Simulation summary

compound, case, functional, remark, E_pot relative to the resting slab plus the isolated projectile [eV]
clean W(100), "one impact of a neutral 15 eV He atom, incident along the normal, on a line that passes 0.46 Å from W at the top and 1.80 Å from W 1.5 Å below the top, slab at 0 K, at the moment of the greatest force on the projectile", RPBE on r2SCAN geometries, "not checked against measurements; one trajectory, not a mean", 13.15